First-principles data

Pb$_2$HfZrO$_6$ [P4/mmm, No. 123], at the lattice parameters of Pb$_2$HfTiO$_6$ / GGA-PBEsol / average distance from each atom to its closest neighbor 2.174 Å / avg. NN distance at the Zr site (6 neighbors) 2.015 Å
Nb$_8$Ni$_2$SnSi [P422, No. 89], (110) biaxial strain, ε$_∥$ = +2.25%, ε$_⊥$ = 0 / GGA-PBEsol / computed energy band gap 0.00 eV
BiAlPAs [P3m1, No. 156] / r2SCAN+D3(BJ) / near-Fermi-level density of states (DOS, window half-width ≈ 0.2 eV) 0.102 states/eV per atom
L12 Pt3Mn [Pm-3m], spins alternating (111) planes / GGA-PBE / near-Fermi-level density of states (DOS, window half-width ≈ 0.4 eV) 1.015 states/eV per atom / maximum atom-resolved spin moment 3.652 μB / energy difference ΔE with respect to the ferromagnetically initialised state 189.0 meV per Mn atom [expt.: Pt3Mn (Pm-3m): ordered moment 3.72 μB (for Mn, Mn site, incompletely ordered alloy, polarized neutron diffraction)]
CuPt-ordered In2PAs [R3m] / GFN1-xTB (tight binding) / C$_{44}$ 16.81 GPa / Hill-averaged Poisson ratio 0.355 / Vickers hardness predicted by an empirical model 2.914 GPa / longitudinal sound velocity v$_l$ (polycrystalline) 4.100 km s⁻¹ / transverse elastic wave velocity in the polycrystal 1.943 km s⁻¹ / Debye temperature derived from elastic moduli 216.3 K
Janus SnSSe [P3m1, No. 156], +3.6% axial strain along [11$\bar{2}$0] at fixed cross-section / PBE+D3(BJ) / average distance from each atom to its closest neighbor 2.633 Å / smallest first-neighbour distance of selenium 2.695 Å / distance from Se to its farthest first-shell neighbor 2.732 Å
WSSe, sheet, biaxially strained in plane by -2.4% / r²SCAN (remark: without LO-TO splitting) / highest Γ-point phonon frequency 429 1/cm
ScSbO$_3$ [R$\bar{3}$, No. 148] / WC (remark: doubtful: it includes the strain energy of another functional's geometry) / ΔE$_f$ -2.33 eV atom⁻¹
trinickel silicide [Pm$\bar{3}$m, No. 221] / CHGNet 0.3.0 (machine-learned potential) / lowest zone-center optical phonon frequency (negative if imaginary) 111.7 1/cm
BaCu$_3$Ga$_4$ [P4/mmm, No. 123] / GGA-PBE / ΔE$_f$ -0.19 eV atom⁻¹
cesium sodium lanthanum chloride [P4/mmm, No. 123] / MACE-MPA-0 (machine-learned potential) / G$_H$ 8.77 GPa / Hill-averaged Young's modulus 22.31 GPa / C$_{11}$ 23.88 GPa / C$_{12}$ 12.47 GPa / C$_{13}$ 7.05 GPa / C$_{33}$ 49.97 GPa
Sb2S3, sheet / HSE06@PBE / ionisation energy 6.01 eV